Calculated properties

- magnesium bismuthate (Bi2MgO6) (space group No. 136), NSP calculation: r2SCAN volume 12.7 A^3/atom
- Sc2GeO2 (space group I4/mmm): r²SCAN+rVV10 bulk modulus B 86 GPa
- Zr5Ti7O24 (space group Pc), interstitial Cu: r²SCAN, against HSE06's band edges donor ionization energy ΔED from the conduction band edge 0.69 eV, depth of the defect's deepest level from the nearer band edge 2.05 eV
- Cu3Ni6Co2 (space group No. 166): r2SCAN rms Fermi velocity 4.72 10⁵ m/s, unscreened plasma frequency along a 7.01 eV, plasma frequency for light polarized along b 7.01 eV, ħω_p,c 5.05 eV
- MgZr3Zn4 (space group Im-3m): r2SCAN volume 18.2 A^3/atom
- Al2CoMn (space group No. 139): PBEsol magnetic moment 0.00 μB per atom
- CuSm2S (space group No. 63): r2SCAN volume 23.0 A^3/atom
- In5TlS6 (space group No. 11): r2SCAN formation energy from the elements -0.71 eV/atom
- RhSc8Gd7O16 (space group No. 12): r2SCAN formation energy from the elements -2.85 eV/atom
- ErVO4 (space group I41/amd), (100) surface: r2SCAN (remark: 4f levels left out) E_vac − E_VBM 7.63 eV
- ScSeI (space group No. 59): HSE06 calculated Eg^dir 2.27 eV, bandgap calculated with spin–orbit coupling (SOC) 1.95 eV
- RhNb (101) (space group No. 123), slab: large: RPBE hydrogen adsorption energy calculated with the RPBE functional -0.70 eV, nitrogen adsorption energy calculated with the RPBE functional -1.66 eV, ΔE_H* − ΔE_N* (RPBE) 0.957 eV
- La2Al4O9 (space group Pbam), (111) surface: r2SCAN E_vac − E_VBM 5.78 eV
- half-Heusler RuNbSb (space group No. 216): r2SCAN formation energy from the elements -0.53 eV/atom
- Nb2B3 (space group No. 63): r2SCAN volume 10.1 A^3/atom
- HfBi4Si5O18 (space group No. 6): HSE06 formation energy from the elements -2.35 eV/atom
- NaGeSbTe3 (space group P3m1): r²SCAN+rVV10 shear modulus G 23 GPa, tensile modulus 58 GPa
- BaMg8Zn15S24 (space group P1), (10-1) surface: r2SCAN surface energy γ 0.47 J/m^2
- Sr6UO8 (space group Fm-3m): r2SCAN formation energy from the elements -3.08 eV/atom
- GaIn3P4 (100) (space group No. 215): r2SCAN surface energy γ 1.03 J/m^2
- PtPb2 (space group I4/mcm): PBEsol volumetric mass density 14.54 g/cc, formation energy with respect to competing phases 21 meV per atom, DOS at EF 0.49 per eV per atom
- In3Se4 (space group No. 12): r²SCAN+rVV10 calculated Eg^dir 1.41 eV, bandgap calculated with spin–orbit coupling (SOC) 1.30 eV; vs experimental value: In3Se4 (phase not stated): optical gap 0.55 eV (approximate, self-doped n-type)
- ZrSBr (space group Pmmn), (001) surface: r²SCAN+rVV10 work function Φ 5.01 eV
- Cu4LaSi2 (space group No. 65): r2SCAN calculated E_gap 0.00 eV
- molybdenum(V) oxide (Mo2O5) (space group No. 82): r²SCAN+U volumetric mass density 4.78 g/cc
- Sr2SiS4 (space group P21): r2SCAN high-frequency dielectric constant ε∞ (r2SCAN) 4.43
- ZnDyRbTe3 (space group No. 63): r2SCAN (remark: 4f moments left out) magnetic moment 0.00 μB per atom
- CoFeTiSi (space group No. 216): r2SCAN volume 11.6 A^3/atom
- GaIn2P3 (space group No. 119): r2SCAN volume 23.8 A^3/atom
- Cd5Se4S (space group No. 156): DD-RSH-CAM with spin-orbit coupling calculated E_gap 1.96 eV
- Zr27PTe26 (11-20) (space group No. 187): r2SCAN surface energy γ 1.09 J/m^2
- CaCu5-type Fe5Th: r2SCAN shear modulus G 59 GPa, tensile modulus 153 GPa